First-principles data

Calculations on the removal of one surface atom as AlF3(g) on AlN(10-10), with one OH on each top Al and one H on each top N, after adsorbing 4.3 HF per nm² (0.93 nm² cell) with r2SCAN+rVV10 (remark: not checked against measurements; a rebuilt layer, which a real surface needn't reach; an upper bound; the starting surface has a lower form) yield a removal energy (at the easiest site found, with any ligands taken from the surface) of 4.39 eV.
With rev-vdW-DF2//r2SCAN+rVV10, we obtain for the removal of one surface atom as GeI4(g) on Si0.5Ge0.5(100)-(2×1), with one H on each dimer atom, after replacing 6.5 H per nm² by I (periodic surface cell, 1.23 nm² in area) (remark: not checked against measurements; an upper bound; one random arrangement of the alloy) a removal energy (at the easiest site found, with any ligands taken from the surface) of 5.22 eV.